DFT results

r²SCAN predicts that the Pt–F complex (Pt_{Si}–F_{i}) in diamond cubic silicon in Fd-3m (charge 0, C1 but nearly Cs symmetry, local vibrational mode: the only one, mainly a stretch of Si-F) has a harmonic wavenumber of 572 cm⁻¹, a harmonic vibrational frequency (64-site supercell, single k-point) of 587 cm⁻¹ and a wavenumber ν̃ in the harmonic approximation (Si-30 replacing one Si-28 atom 1.72 Å away from the defect's F) of 567 cm⁻¹. r²SCAN+rVV10 predicts that a gain peak (mostly the rock of CH3 bonded to N; the 3rd highest in wavenumber of 3 such) in the infrared difference spectrum (after less before, reacting groups only, field normal to the surface, 20 cm-1 line width) of the step Hf(NEtMe)4 → Hf(NEtMe)3* + NEtMe* on bare α-quartz SiO2(0001), closed by siloxane bridges (1.4 nm² cell) (remark: such values missed their lab check in r2SCAN+rVV10; the product may have lower forms) has a harmonic wavenumber of 1099 cm⁻¹.